Computed values

| Formula | Space group | Case | Method | Average phonon linewidth-to-frequency ratio at 500 K from the Boltzmann transport equation with r2SCAN+U [%] | Relative contribution of phonon coherences to the lattice thermal conductivity at 500 K (BTE, r2SCAN+U) [%] |
|---|---|---|---|---|---|
| σ-Ni2P2O7 | P21/c | temperature: 500 | Boltzmann equation in r²SCAN+U | 6.10 | 27.00 |